DFT results

crystal & symmetry & functional & density [g/cc] & energy above the lowest-energy combination of other phases [meV atom⁻¹] & atomization energy per atom [eV/atom] \\
\hline
GeP$_{2}$Se$_{6}$ & R3, #146 & r2SCAN+rVV10 & 4.53 & 5 & 3.17 \\